First-principles data

Crystal, Symmetry, experimental value, Functional, Remark, Result
hexagonal RbNiF3, P63/mmc, "Debye temperature 325 K (single crystal, calorimetric, low temperature, lattice part after subtracting calculated spin-wave specific heat, ac calorimetry)", r²SCAN+U, -, B/G 1.89; longitudinal sound velocity vL 4.97 km s⁻¹; transverse speed of sound 2.77 km s⁻¹; mean sound velocity vm 3.08 km s⁻¹; Debye temperature (ΘD) 380 K; glass limit of κ_lat 1.0 W/(m K)
Ag2AuCu, "P4/nmm, #129", -, DFT (r2SCAN), -, average volume per atom 15.9 Å3/atom
C3H6N6O, "P2_1/c, #14", -, r²SCAN+rVV10, -, calculated energy band gap 3.00 eV
Ge3Se2TeY6, "C2/m, #12", -, r²SCAN+rVV10, -, occupied Te 5s band centre relative to EF -11.99 eV; 5p orbital population per Te atom (occupied states) 4.5; occupied Te 5p band centre relative to EF -3.63 eV; 4p orbital population per Se atom (occupied states) 4.7; occupied Se 4p band centre relative to EF -3.93 eV
Ba2LuCrO6, Fm-3m, -, r²SCAN+U shifted to the HSE06 gap, -, "α_dir(589 nm) 15 per μm; ideal solar cell efficiency η (thickness L = 0.5 μm, direct absorption) 27.0 %"
Ca3Cs2F8, "C2/m, #12", -, r²SCAN with spin–orbit coupling, -, valence-band spin splitting 0.00 meV; spin-splitting coefficient αVB 0.00 eV Å; spin splitting of the conduction band 0.00 meV; spin-splitting parameter α of the conduction band 0.00 eV Å
FeIr3Al2, P4/mmm, -, DFT (r2SCAN), -, average interband dielectric loss factor ε″ over the 800–2500 nm band 21
BrHIRb, "Pm, #6", -, r²SCAN+rVV10, -, hole effective mass at 3° from [101] 0.53 m_0; b-axis hole effective mass 1.1 m_0; hole effective mass at 7° from [10−1] 11 m_0
W2CrMn5B2, P4/mbm, -, DFT (r2SCAN), -, 2p orbital population per B atom (occupied states) 2.8; occupied B 2p band centre relative to EF -4.21 eV
ScMgGaAl, Pmmm, -, DFT (r2SCAN), "metallic, and in good metals electrons carry most of the heat", B/G 1.16; longitudinal sound velocity vL 6.52 km s⁻¹; transverse speed of sound 4.13 km s⁻¹; mean sound velocity vm 4.54 km s⁻¹; Debye temperature (ΘD) 514 K; glass limit of κ_lat 1.2 W/(m K)
NaNpSr2Te4, "P2/m, #10", -, r²SCAN+rVV10, -, effective mass of electrons along the crystallographic b axis 0.25 m_0; me* along [101] 0.35 m_0; me* along [10−1] 3.7 m_0
BaGa2B2O7, Cmcm, -, DFT (r2SCAN), -, shortest B–O bond length 1.35 Å; shortest Ga–O bond length 1.84 Å; shortest Ba–O bond length 2.73 Å
C14H7NaO8, "P-1, #2", -, hybrid DFT (HSE06), -, calculated minimum direct energy gap 2.77 eV; calculated Eg^SOC 2.71 eV
PdPt2Rh, "R-3m, #166", -, DFT (r2SCAN), -, ε2^inter(3 eV) 12; ε2^inter(5 eV) 4.4
CaLaIr2Ga, Imm2, -, DFT (r2SCAN), -, shortest Ir–Ga bond length 2.55 Å; shortest La–Ir bond length 3.02 Å; shortest Ca–Ir bond length 3.06 Å
CuMg14AlO16, P4/mmm, -, DFT (r2SCAN), -, elastic modulus c11 287 GPa; elastic modulus c12 101 GPa; elastic modulus c13 106 GPa; elastic modulus c33 304 GPa; elastic modulus c44 145 GPa; elastic modulus c66 138 GPa